| Formula | Symmetry | Theory | Electronic DOS in a window of about ±0.4 eV centered on the Fermi energy [states/eV per atom] |
|---|---|---|---|
| Cu2RhSn | C2/m | vdW-DF-cx | 0.455 |